| crystal | space group | case | functional | remark | result |
|---|---|---|---|---|---|
| NiHfTe | #129 | - | r2SCAN+rVV10 | - | volume 20.8 A^3/atom |
| WZn$_{3}$As$_{4}$ | #2 | - | r2SCAN+rVV10 | - | heat of formation -0.07 eV/atom |
| ZrMoO$_{4}$ | #141 | - | r2SCAN+DMFT on the frontier bands at 600 K | - | instantaneous m$_{loc}$ along one axis (DMFT, frontier bands) 1.99 μ_B |
| BaCdOS | #119 | - | DFT (r2SCAN) | - | bulk modulus B$_{0}$ 63 GPa |
| MnScN$_{2}$ | #14 | - | DFT (r2SCAN) | - | volume 10.5 A^3/atom |
| RbPO$_{3}$ | #160 | spin polarization neglected | DFT (r2SCAN) | - | theoretical bandgap energy 3.90 eV |
| GeWO5 | Cc | - | r2SCAN+rVV10 | - | D$_{calc}$ 7.30 g/cm3; energy relative to competing phases 89 meV/atom; E$_{coh}$ 5.87 eV/atom; D(E$_{F}$) 0.06 per eV per atom |
| ZnNi$_{3}$O$_{4}$ | #194 | - | r2SCAN+U | - | heat of formation -1.21 eV/atom |
| Ba$_{3}$YN$_{3}$ | #36 | - | DFT (r2SCAN) | - | theoretical bandgap energy 1.73 eV |
| InAlO$_{3}$ | #194 | - | hybrid DFT (HSE06) | - | theoretical direct gap E$_{g}$^dir 4.44 eV; D$_{calc}$ 5.83 g/cm3; energy relative to competing phases 36 meV/atom |
| Gd$_{2}$UHfO$_{8}$ | #166 | - | DFT (r2SCAN) | the magnetic order is undecided | maximum local moment m$_{max}$ 6.83 μ_B; magnetization 0.00 T; ferromagnetic stabilization energy relative to the lowest competing magnetic order -0.9 meV per magnetic atom |
| Ag$_{5}$(BF$_{4}$)$_{2}$F$_{4}$ | #2 | - | DFT (r2SCAN) | - | F$_{2}$ release energy 3.50 eV per molecule; weight fraction released as F$_{2}$ in the first step 2.4 % |